DFT results

Task: estimate the r²SCAN+rVV10 result for a surface Ru atom (bonded to H, O and 9 Ru; 1.1 Å below the adsorbate-free surface's top heavy atom; one of 2 alike) beside reacted AlH3(NMe3) (split into C3H11AlN (on O and Ru) and H (on Ru)) on Ru(0001) with a quarter monolayer of atomic oxygen adsorbed at hcp hollows in a (2×2) arrangement (adsorbed at a surface density of 0.99 × 10¹⁴ per cm²) (remark: other products may be lower).
Answer: ruthenium–hydrogen bond length 1.89 Å, ruthenium–oxygen bond length 2.01 Å, shortest Ru-Ru bond distance 2.59 Å and maximum Ru–Ru bond length 2.82 Å

Task: estimate the r²SCAN+rVV10 result for a surface Ru atom (bonded to H, 6 Al and 4 Ru, and to Si of the adsorbate; 0.1 Å above the adsorbate-free surface's top heavy atom) beside reacted SiH2 (split into SiH (on Ru) and H (on Ru)) on bare RuAl(110) (coverage 1.00 per nm²) (remark: other products may be lower).
Answer: ruthenium–hydrogen bond length 1.75 Å, distance from Ru to its nearest bonded Al neighbour 2.58 Å, longest Ru–Al bond length 2.68 Å, shortest Ru-Ru bond distance 2.89 Å, maximum Ru–Ru bond length 3.09 Å and r(Ru_surf–Si_ads) 2.27 Å